Computed values

Cr(001)/P4mm-BaTiO$_3$(001)/Cr(001) junction in short circuit, 17 cation planes thick, ending in BaO, bcc Cr strained to fit the film, started as one domain, polarity named as it started / PBEsol on r2SCAN+rVV10 geometries (remark: the same calculation in HSE06 missed its lab check; the film split into two opposed domains, so its polarization and field are only means; carriers spilled into the film in r2SCAN+rVV10, so barriers and fields reflect a pinned band edge, not the interface; rough, as the potential in the film isn't linear) / electron barrier (interface that the polarization points away from): -0.48 eV / electron barrier (interface that the polarization points toward): -0.49 eV / hole barrier (interface that the polarization points away from): 2.23 eV / hole barrier (interface that the polarization points toward): 2.24 eV
wurtzite Al$_{0.67}$Sc$_{0.33}$N(0001) film sandwiched between two Mo(110) electrodes under short-circuit boundary conditions, 8 cation planes thick, ordered alloy with zigzag chains of the rarer cation, bcc Mo strained to fit the film, abrupt single-domain model, with Sc in place of all the outermost cations at its top interface, polarized toward the top interface / PBEsol with a finer k-mesh on r2SCAN+rVV10 geometries (remark: the same calculation in HSE06 missed its lab check) / electron barrier (interface that the polarization points away from): 0.78 eV / electron barrier (interface that the polarization points toward): 1.92 eV / hole barrier (interface that the polarization points away from): 2.12 eV / hole barrier (interface that the polarization points toward): 0.98 eV
(001)-oriented polar orthorhombic Hf$_{0.5}$Zr$_{0.5}$O$_2$ (space group Pca2_1) between short-circuited (110)-oriented molybdenum electrodes, 8 cation planes thick, ordered alloy, bcc Mo strained to fit the film, single domain, polarization counted from cubic fluorite, with Sn in place of all the outermost cations at its top interface, polarized away from the top interface / PBEsol on r2SCAN+rVV10 geometries (remark: the same calculation in HSE06 missed its lab check; an interface reacted) / electron barrier (interface that the polarization points away from): 2.12 eV / electron barrier (interface that the polarization points toward): 1.27 eV / hole barrier (interface that the polarization points away from): 1.91 eV / hole barrier (interface that the polarization points toward): 2.76 eV
short-circuited Ir/o-Hf$_{0.5}$Zr$_{0.5}$O$_2$/Ir heterostructure (polar Pca2_1 phase, all layers (111)-oriented), 10 cation layers, ordered cation arrangement, fcc iridium pseudomorphic to the film, single ferroelectric domain, abrupt junctions, P relative to centrosymmetric cubic fluorite / RPBE on r2SCAN+rVV10 geometries (remark: the same calculation in HSE06 missed its lab check) / electron barrier (interface that the polarization points away from): 1.92 eV / electron barrier (interface that the polarization points toward): 2.06 eV / hole barrier (interface that the polarization points away from): 2.20 eV / hole barrier (interface that the polarization points toward): 2.06 eV
(001)-oriented polar orthorhombic ZrO$_2$ (space group Pca2_1) between short-circuited (110)-oriented tungsten electrodes, film of 8 cation layers, bcc W adopting the film's in-plane lattice, abrupt interfaces, one polarization domain, polarization with cubic fluorite as the zero, top-interface outermost cations each with 1/2 O less and 1/2 F more, P oriented toward the top interface / HSE06 band edges on the r2SCAN+rVV10 line-up (remark: this method missed its lab check) / electron barrier (interface that the polarization points away from): 1.98 eV / electron barrier (interface that the polarization points toward): 1.95 eV / hole barrier (interface that the polarization points away from): 3.56 eV / hole barrier (interface that the polarization points toward): 3.60 eV